DFT results

crystal  space group  system  method  remark  result  experiment
Pb₃SSeTe  P3m1, No. 156  Ag_{Pb} (next to 3 S and 3 Se), 1 in 12  LDA  -  lattice constant a 4.230 Å; lattice constant c 10.50 Å; mean distance from the doped site to its 6 nearest neighbours 2.831 Å; change in volume per atom -3.306 %  -
ZnNaAs  P4/nmm, No. 129  Pb-on-Zn substitution, 1 in every 8 substituted  GGA-PBEsol  -  substitution energy 1.91 eV  -
SnZrS$_2$Se$_2$  -  neutral S vacancy in a sheet, 36-atom simulation cell, with respect to the elemental phases  GGA-PBE  -  formation energy 0.34 eV  -
CsCNO(100) surface  Pnma, No. 62  11.7 Å thick  vdW-DF-cx  -  calculated smallest direct gap 4.021 eV  -
K2MgCl4  I4/mmm  (100) surface, 12.3 Å film  GGA-PBEsol  -  mean distance to the nearest neighbour 2.633 Å; distance between the film's outermost nuclei 10.37 Å; shortest distance between two atoms 2.410 Å  -
ecandrewsite (TiZnO$_3$)  -  -  r²SCAN  -  formation energy -2.69 eV/atom  formation enthalpy = -309.1 kcal/mol (298 K)
PtCrSb2  P-3m1  (10-10) surface, 7.1 Å film  GGA-PBE  doubtful: it includes the strain energy of another functional's geometry  surface energy 0.67 J/m2  -
WVS₂Te₂  P6̄m2, No. 187  Br_{Te}, 1 in 8  LDA  -  density of states within about 0.4 eV of the Fermi level 0.389 states/eV per atom; net spin moment of the cell 0.003 μB; largest spin moment on one atom 0.001 μB  -
ScB$_2$  -  (11$\bar{2}$0) surface slab, slab thickness of about 8 Å  r²SCAN  doubtful  density of states within about 0.2 eV of the Fermi level 0.334 states/eV per atom  -
PbSi$_2$N$_4$  I$\bar{4}$2d, No. 122  Al-on-Pb substitution, 1 in every 4 substituted  LAK  -  net spin moment of the cell 1 μB; largest spin moment on one atom 0.069 μB  -
ordered Si$_{0.5}$Ge$_{0.5}$  P3m1, No. 156  Co-on-Si substitution (site 1 of 3), 1 in every 12 substituted  LDA  doubtful: the moment doesn't fit the electron count, so bands are partly filled on this k-mesh  net spin moment of the cell 0.777 μB; largest spin moment on one atom 0.551 μB  -
NaHS  P21/m  neutral H interstitial, 36-atom cell  r²SCAN  -  net spin moment of the cell 1 μB; largest spin moment on one atom 0.298 μB  -